First-principles data

- LaAcN2 in Pc, no spin: r2SCAN+rVV10 crystallographic density Dx 8.21 g/cc, E_coh 5.89 eV per atom